Formula	System	Method	Remark	log10 of the uptake selectivity for Mo(110) over Si3N4 (ratio of rates) at 150 °C	log10 of the uptake selectivity for Mo(110) over Si3N4 (ratio of rates) at 250 °C	log10 of the uptake selectivity for Mo(110) over Si3N4 (ratio of rates) at 350 °C
bare Mo(110) against amorphous Si3N4 having 4.3 NH2 and 4.3 NH sites per nm²	initial uptake of tetrakis(dimethylamido)molybdenum after the inhibitor acetylacetone (enol) (100 Pa; a layer with a one-molecule gap in each cell wherever it stays), precursor pressure at the surface 10 Pa	transition-state theory on optB88-vdW//r²SCAN+rVV10 (no better than guessing on published processes)	r2SCAN+rVV10 missed its lab check on sticking probabilities; first steps on ideal surfaces, not a film's selectivity; one patch of a glass that a learned potential made; the reference surface relaxed to a lower form; the slab has a lower form; this approach missed its lab check on selectivity; uptake on Mo(110) may be too high	28.2	22.3	18.3